* Ag2AlTe3 (space group Cc): MGGAC density of states within about 0.4 eV of the Fermi energy 0.493 states/eV per atom
* V4MoRh5 (space group P4/mmm), Nb_V center (site 2 of 2), 12.5% Nb: HSE density of states within about 0.4 eV of the Fermi energy 0.741 states/eV per atom
* YRhAl5 (space group P4/mmm), neutral Rh vacancy, 56-atom cell: r²SCAN (remark: doubtful) density of states within about 0.4 eV of the Fermi energy 0.248 states/eV per atom
* Zr5RhZn4 (space group P4/mmm), neutral B_i center, 40-atom cell: BEEF-vdW density of states within about 0.4 eV of the Fermi energy 0.570 states/eV per atom
* Ti2NbAl9 (space group C2/m), Ga_Al center (site 2 of 5), 1 in 27: SCAN density of states within about 0.4 eV of the Fermi energy 0.340 states/eV per atom
* MoCo5 (space group P-62m): r²SCAN (remark: doubtful) density of states within about 0.4 eV of the Fermi energy 1.017 states/eV per atom, spin polarization near the Fermi level -35.28 %, largest atomic spin magnetic moment 1.605 μ_B
* Zr14VNi12Al3 (space group P4/m): GGA-PBEsol density of states within about 0.4 eV of the Fermi energy 0.846 states/eV per atom, spin polarization near the Fermi level 2.81 %, largest atomic spin magnetic moment 1.911 μ_B
* Ta2Co (space group I4/mcm), Mo_Co center, 1 in 8: HSE12 (remark: doubtful: the cell isn't fully relaxed) density of states within about 0.4 eV of the Fermi energy 0.569 states/eV per atom
* ZrNb3CN3 (space group P3m1), neutral V_C center, 32-atom cell: GGA-PBEsol density of states within about 0.4 eV of the Fermi energy 0.376 states/eV per atom
* Y3BiTe2 (space group C2/m): HISS density of states within about 0.4 eV of the Fermi energy 0.411 states/eV per atom
* MnCo4Ga3 (space group Pmmm): r²SCAN (remark: doubtful) density of states within about 0.4 eV of the Fermi energy 0.457 states/eV per atom, spin polarization near the Fermi level 33.24 %, largest atomic spin magnetic moment 3.413 μ_B
* La3CdO4 (space group Pm-3m), P_O center (next to 6 La), 6.25% P: r2SCAN-L density of states within about 0.4 eV of the Fermi energy 0.380 states/eV per atom
* D024 TiPd3 (space group P63/mmc), Mo substituting for Ti (site 2 of 2), 1 in 12: N12 density of states within about 0.4 eV of the Fermi energy 0.724 states/eV per atom
* Fe2Al3Si (space group Fd-3m): rMS-RPBEl density of states within about 0.4 eV of the Fermi energy 0.540 states/eV per atom
* ScPd6Sb (space group P4/mmm), neutral O_i center, 32-atom cell: r²SCAN density of states within about 0.4 eV of the Fermi energy 0.403 states/eV per atom
* Ir2Rh (space group Immm), Co_Rh center, 1 in 9: r2SCAN+rVV10 density of states within about 0.4 eV of the Fermi energy 0.992 states/eV per atom, spin polarization near the Fermi level 4.31 %, largest atomic spin magnetic moment 1.939 μ_B
* PdNi5Se8 (space group I-4m2): optB86b-vdW density of states within about 0.4 eV of the Fermi energy 0.613 states/eV per atom
* PtSSe (space group Cm), I_Se center (site 3 of 4), 25% I: rVV10 density of states within about 0.4 eV of the Fermi energy 0.355 states/eV per atom
* Y7LuC3N (space group R3m): HSE density of states within about 0.4 eV of the Fermi energy 0.472 states/eV per atom, mixing enthalpy with respect to R-3m Y8C3N and R-3m Lu8C3N -0.839 meV per atom
* Ti3Ni4 (space group R-3), Ta substituting for Ni (14-fold site), 1 in 16: r²SCAN density of states within about 0.4 eV of the Fermi energy 0.918 states/eV per atom
* PrZn3P3 (space group P6_3/mmc): r²SCAN (remark: doubtful: the cells may be in different spin or electronic states, so their differences needn't come from the stated change) density of states within about 0.4 eV of the Fermi energy 0.431 states/eV per atom, spin polarization near the Fermi level 86.49 %, largest atomic spin magnetic moment 2.059 μ_B
* perovskite SrIrO3 (space group Pnma): r2SCAN+SOC density of states within about 0.4 eV of the Fermi energy 0.508 states/eV per atom
* Ti5N (space group C2/c): HSE density of states within about 0.4 eV of the Fermi energy 0.472 states/eV per atom
* Zr2NbPt9 (space group P4/mmm): r²SCAN (remark: doubtful: the average over energy may be far from the value at the Fermi level itself, and can even change the other way) density of states within about 0.4 eV of the Fermi energy 0.643 states/eV per atom
* HfNi2Si2 (space group I4/mmm), Sn_Si center, 1 in 10: HSE density of states within about 0.4 eV of the Fermi energy 0.362 states/eV per atom
* MnCr2WO8 (space group Cmmm), neutral V_Cr center, 24-atom cell: AM05 (remark: not the ground state) density of states within about 0.4 eV of the Fermi energy 0.443 states/eV per atom, spin polarization near the Fermi level 29.31 %, M_tot per cell 11.05 μ_B, largest atomic spin magnetic moment 2.773 μ_B
* Y3Fe8Ni (space group R-3m), neutral V_Y center (20-fold site), 36-atom cell: r²SCAN density of states within about 0.4 eV of the Fermi energy 0.683 states/eV per atom, spin polarization near the Fermi level -50.45 %, M_tot per cell 58.25 μ_B, largest atomic spin magnetic moment 2.925 μ_B
* La2AuAl7 (space group C222), Tl_Al center (site 5 of 5), 1 in 21: v2-sregTM density of states within about 0.4 eV of the Fermi energy 0.360 states/eV per atom
* SrAu2ZnSn (space group I-4m2): GGA-PBEsol density of states within about 0.4 eV of the Fermi energy 0.453 states/eV per atom
* Hf2ZrTi5N8 (space group R3m): r2SCAN+SOC density of states within about 0.4 eV of the Fermi energy 0.382 states/eV per atom
* Hf2Zr3Se7Te3 (space group P1), P_Se center (site 4 of 7), 1 in 14: r²SCAN density of states within about 0.4 eV of the Fermi energy 0.148 states/eV per atom
* TaNb2W5 (space group I4/mmm), neutral V_W center (next to 4 Nb, 2 Ta and 2 W), 32-atom cell: HSE density of states within about 0.4 eV of the Fermi energy 0.539 states/eV per atom